Computed values

- Tl3LaCe2Se6 (thallium lanthanum cerium selenide) in C2/m, No. 12: r2SCAN+rVV10 largest spin magnetic moment in an atom-centered sphere 1.02 μ_B
- BiCo(PO4)2 in P-3m1, No. 164: r2SCAN+U largest spin magnetic moment in an atom-centered sphere 3.09 μ_B
- Mg3MnSe4 (magnesium manganese selenide) in P-43m, No. 215: r2SCAN+rVV10 largest spin magnetic moment in an atom-centered sphere 4.32 μ_B
- Zr3VRu4 intermetallic in P4/mmm, No. 123: r²SCAN largest spin magnetic moment in an atom-centered sphere 1.10 μ_B